DFT results

- Mg3FeB8 (Cmmm), +0.5% biaxial strain in the (001) plane: DFT (PBE) longest center-to-vertex distance in the B coordination polyhedron 1.802 Å, ε_zz (z normal to the (001) plane) -0.110 %
- ordered Cd₀.₅Zn₀.₅S (R3m, #160), under uniaxial strain of -0.8% in the [0001] direction: HSE06@PBE theoretical energy band gap 2.34 eV
- ZrTi3Si4 (Pm): PET-OMAD-S (machine-learned potential) bulk modulus K 142 GPa
- Mn₉InGa₂ (P6̄2m, #189), -1% (0001) biaxial strain: DFT (PBEsol) (remark: doubtful) average volume per atom 11.7 A^3/atom